CsGdCdS3 (Cmcm) was studied in r2SCAN, where its density equals 4.68 g/cm³, its energy above competing phases equals 6 meV/atom and its cohesive energy equals 4.11 eV/atom.